DFT results

When ZrSn2O6 in P-31m is calculated with an optimally tuned hybrid (PBE-based), the tuned short-range Fock exchange fraction α is 24.8 % and the spread of the WF selected for tuning is 0.96 Å².

We ran band alignment (HSE06, as a correction to r2SCAN+rVV10) on the TlCr3S5(20-1) surface in C2/m (remark: about 0.5 eV more on a face of like energy) and found that its hole barrier height Φh from CdTe (HSE06, most stable facet) is -0.41 eV.

When FeRe2O8 in C2/m is calculated with r2SCANh, the enthalpy of formation is -1.71 eV per atom.

When Ta3SeI3Br4 in P3m1 is calculated with rev-vdW-DF2, the net magnetization is 0.00 μB/atom.

We ran hybrid DFT (HSE06) on GaTe in R-3m and found that its calculated VBM–CBM gap is 0.85 eV. Measurements on GaTe (layered, C2/m) find a band gap of 1.66 eV (300 K).

We ran DFT (r2SCAN) on EuCu2O4 in I41/a and found that its elongation of the equilibrium crystal shape is 1.24, its Wulff shape flatness is 1, its average surface energy γ_avg of the Wulff particle is 1.245 J/m², its E_form (5 nm NP) is -1.531 eV per atom and its Wulff crystal sphericity is 0.91.

When Zn3TeS2 in Cc is calculated with hybrid DFT (HSE06), the calculated minimum direct band gap is 2.64 eV.

When Pu2Pt3 in Cmce is calculated with DFT (r2SCAN), the ρ is 16.83 g/cm3, the energy relative to the most stable decomposition products is 47 meV/atom, the energy of cohesion is 5.69 eV per atom and the DOS(EF) is 0.43 per eV per atom.

When double perovskite Ba2ScNbO6 in Fm-3m is calculated with r2SCAN+rVV10, the calculated VBM–CBM gap is 3.21 eV.

We ran DFT (r2SCAN) on the Sr2Ag2Al(311) surface in Fdd2 and found that its surface formation energy is 0.69 J/m².

We ran DFT (r2SCAN) on Ca13Al14 in C2/m and found that its mean atomic volume is 25.8 Å³ per atom.

We ran DFT (r2SCAN) on a neutral N vacancy in Ba3Ga3N5 in C2/c (N-rich) and found that its defect formation enthalpy ΔHf is 2.10 eV.

We ran r2SCAN, against HSE06's band edges on tin incorporated on the phosphorus sublattice (Sn(P)) in zincblende BP and found that its acceptor level position above Ev is 0.79 eV and its depth of the defect's deepest level from the nearer band edge is 0.79 eV.

When the ScCu(102) surface in Pnma is calculated with DFT (r2SCAN), the surface formation energy is 1.42 J/m².

We ran the study of adsorption in HSE06 (starting from r2SCAN's structures) on the LiNiSbO4(110) surface in P4122 (slab: large) and found that its ΔE_ads(OH) at the HSE06 level is 0.69 eV.

When LiLa4RhO8 in Cmmm is calculated with hybrid DFT (HSE06), the calculated minimum direct band gap is 1.86 eV.

We ran DFT (r2SCAN) on Ruddlesden-Popper Sr3Fe2O6 in I4/mmm and found that its enthalpy of formation is -2.52 eV per atom. In the lab, it shows a formation enthalpy of -684.6 kcal/mol (298 K).

When the (111) surface of beta-WB in Cmcm is calculated with DFT (r2SCAN), the DFT-r2SCAN adsorption energy of atomic oxygen is -0.86 eV, the DFT-r2SCAN adsorption energy of atomic carbon is 1.99 eV and the E_ads(C) − E_ads(O) (r2SCAN) is 2.845 eV.

We ran hybrid DFT (HSE06) on Cd2SnSiP4 in I-4 and found that its calculated minimum direct band gap is 1.96 eV.

When Ce6PuO12 in R-3 is calculated with DFT (r2SCAN), the site magnetic moment (max.) is 3.68 μ_B, the magnetic polarization J is 0.32 T, the absolute value of the spin polarization at EF is 100 % and the FM stabilisation energy against the most favourable competing order is 6 meV per magnetic atom.

When Ag2CdSiTe4 in Pc is calculated with hybrid DFT (HSE06), the calculated VBM–CBM gap is 1.56 eV.

When Zr5CuPb3 in P63/mcm is calculated with r2SCAN+rVV10, the enthalpy of formation is -0.41 eV per atom.

When the Ba4ZnO(100) surface in Cmcm is calculated with DFT (r2SCAN), the Ead (intact NH3, r2SCAN) is -0.61 eV.

When the (0001) surface of Ti3PbC2 in P63/mmc is calculated with DFT (r2SCAN), the E_vac − EF is 4.64 eV.

When AgCu7Ga8O16 in P1 is calculated with DFT (r2SCAN), the ρ is 5.77 g/cm3, the energy relative to the most stable decomposition products is 171 meV/atom and the energy of cohesion is 4.41 eV per atom.

When Er5P4Se in R-3m is calculated with DFT (r2SCAN), the ρ is 7.77 g/cm3, the energy relative to the most stable decomposition products is 11 meV/atom and the DOS(EF) is 0.19 per eV per atom.

We ran DFT (r2SCAN) on Sr2Cu(BO3)2 in P21/c (remark: with most of the surface rearranged) and found that its Wulff shape flatness is 1.16, its surface area fraction of the dominant form on the equilibrium crystal shape is 27 %, its average surface energy γ_avg of the Wulff particle is 0.86 J/m² and its E_form (5 nm NP) is -2.536 eV per atom.

When Zn18TaW17N36 in P-6m2 is calculated with DFT (r2SCAN), the modulus of elasticity in shear is 122 GPa and the elastic modulus (E) is 321 GPa.

When InNbF6 in R-3 is calculated with DFT (r2SCAN), the enthalpy of formation is -3.02 eV per atom.

When the Mn2Ni5Ge(201) surface in Pbam is calculated with DFT (r2SCAN), the E_vac − EF is 4.76 eV.

When Sc3TcGa2 in Cmmm is calculated with DFT (r2SCAN), the enthalpy of formation is -0.59 eV per atom.

When the Ti4GeN3(10-10) surface in P63/mmc is calculated with r2SCAN+rVV10, the surface formation energy is 2.07 J/m².